Calculated properties

Cs4Li3F7 (P321), temperature: 300
functional: self-consistent phonons (a learned potential corrected by r2SCAN, on DFT's structure as the potential relaxed it when warm)
static ω_min in the supercell (SCPH, r2SCAN-corrected ML potential, T = 300 K): 15 cm⁻¹
static frequency of the softest cell-doubling mode at 300 K (SCPH, r2SCAN-corrected potential): 15 cm⁻¹
static ω(Γ) of the lowest optical branch at T = 300 K (SCPH, ML potential corrected to r2SCAN): 28 cm⁻¹
static frequency of the lowest zone-center optical phonon, if polar, at 300 K (SCPH, r2SCAN-corrected potential): 28 cm⁻¹
σ^A (300 K, SCPH, r²SCAN-corrected MLIP, incl. zero-point motion): 0.38
SCPH phonon free energy at 300 K using a machine-learned potential corrected to r2SCAN: -18.5 meV/atom